Simulation summary

spin-polarised G0W0 from r²SCAN (with PBEsol+U's spin-orbit coupling added) gives VS (P6_3/mmc, hexagonal) (start: r²SCAN) a r2SCAN+G0W0 band gap with SOC of 1.59 eV, an energy separation between spin-up and spin-down conduction band minima from single-shot GW on r2SCAN with SOC of 0.00 eV and an energy of the lowest unoccupied d level above the conduction band minimum (G0W0 on r2SCAN, with SOC) of 0.00 eV.

the study of doping limits (r²SCAN+rVV10, against HSE06's band edges) predicts that BaBi2O6 (P-31m, trigonal) has a p-type Fermi-level pinning energy above the valence-band maximum of 1.25 eV and an n-type doping limit below the conduction band minimum of -1.03 eV.